First-principles data

## AgTa$_2$Te$_4$ (No. 6)
r2SCAN+rVV10 results
net moment: 0.00 μB per atom

## CsNdHgTe$_3$ (No. 63)
r2SCAN+rVV10 results
remark: 4f moments left out
net moment: 0.00 μB per atom

## Ag$_{16}$In$_8$Al$_8$Se$_{31}$S (No. 1)
HSEsol results
net moment: 0.00 μB per atom

## Lu$_7$Bi$_8$MnO$_{32}$ (No. 5)
B3LYP results
remark: the magnetic order is undecided
net moment: 0.08 μB per atom

## CoCu$_3$Ga$_6$ (No. 156)
DFT-r2SCAN results
net moment: 0.00 μB per atom

## BaTa2O6 (P4/m)
DFT-r2SCAN results
net moment: 0.00 μB per atom

## Li$_{18}$Ta$_{17}$ReO$_{36}$ (No. 8)
DFT-r2SCAN results
net moment: 0.00 μB per atom

## Ti4Fe4Si7 (I4/mmm)
DFT-r2SCAN results
net moment: 0.00 μB per atom

## ScNi$_6$Ge$_4$ (No. 187)
DFT-r2SCAN results
net moment: 0.00 μB per atom

## ScIr2Al (Fm-3m)
DFT-r2SCAN results
net moment: 0.00 μB per atom

## Ga$_2$Hf$_5$N$_3$ (No. 166)
DFT-r2SCAN results
net moment: 0.00 μB per atom

## CaFeSi (No. 129)
DFT-r2SCAN results
net moment: 0.00 μB per atom

## Ba$_3$GaN$_3$ (No. 176)
r2SCANh results
net moment: 0.00 μB per atom

## W$_{23}$ReN$_{48}$ (No. 21)
DFT-r2SCAN results
net moment: 0.00 μB per atom

## Mn$_5$Si$_3$ (No. 193)
DFT-PBEsol results
remark: the magnetic order is undecided
net moment: 0.00 μB per atom

## Cs3Sb2Br9 (P-3m1)
r2SCAN+rVV10 results
net moment: 0.00 μB per atom

## NiZr$_3$N$_3$ (No. 123)
DFT-r2SCAN results
net moment: 0.00 μB per atom

## HoO(NO$_3$) (No. 39)
optB86b-vdW results
remark: 4f moments left out
net moment: 0.00 μB per atom

## LaZn$_8$Ti$_7$F$_{48}$ (No. 148)
r2SCAN0 results
remark: the magnetic order is undecided
net moment: 0.02 μB per atom

## FePdSb6 (C2/m)
DFT-r2SCAN results
net moment: 0.00 μB per atom

## Ag2HgGeSeS3 (P1)
r2SCAN+rVV10 results
net moment: 0.00 μB per atom

## V$_{16}$SbSe$_{15}$ (No. 8)
DFT-r2SCAN results
net moment: 0.00 μB per atom

## Hf2Al3 (Fdd2)
r2SCAN+rVV10 results
net moment: 0.00 μB per atom

## YFe$_5$B$_2$ (No. 123)
DFT-r2SCAN results
remark: the magnetic order is undecided
net moment: 0.33 μB per atom